Computed values

r2SCAN meta-GGA run on PtAg6Au5 (Immm) finished: average interband ε₂ between 800 and 2500 nm = 26
r2SCAN meta-GGA run on Ni12GeB5 (Immm) finished: Ni 3d PDOS per atom integrated over occupied states = 8.8, occupied Ni 3d band center relative to the Fermi level = -2.35 eV, Ge 4s PDOS per atom integrated over occupied states = 1.4, occupied Ge 4s band center relative to the Fermi level = -10.48 eV, Ge 4p PDOS per atom integrated over occupied states = 3.2, occupied Ge 4p band center relative to the Fermi level = -5.13 eV
r2SCAN meta-GGA run on OsCoCsP2 (I-4m2) finished: electronic density of states at the Fermi level N(EF) = 0.30 per eV per atom
r2SCAN meta-GGA run on Zn2Ir4TiGe (P4/mmm) finished: lightness (L*) = 76, CIELAB a* (+ red, − green) = -2, b* = -4, colour coordinate C* (CIELAB) = 5
r2SCAN meta-GGA run on SnTiSc (P4/nmm) finished: net magnetic moment μ = 0.0 μ_B/atom
r2SCAN meta-GGA run on InRh4Mg5 (P4/mmm) finished: shear modulus G = 52.3 GPa, Young modulus = 132 GPa, Poisson ratio = 0.26, crystal density = 6.68 g/cm3, bulk modulus B = 91.0 GPa, A^U = 0.63
r2SCAN meta-GGA run on CuPd4Y2Sb3 (P-4m2) finished: atomic volume = 20 Å³ per atom
r2SCAN+rVV10 run on RhPBr2 (P3m1) finished: stiffness matrix element C11 = 117 GPa, stiffness matrix element C12 = 38.2 GPa, stiffness matrix element C13 = 14.0 GPa, stiffness matrix element C33 = 52.1 GPa, stiffness matrix element C44 = 7.1 GPa, stiffness matrix element C14 = -3.1 GPa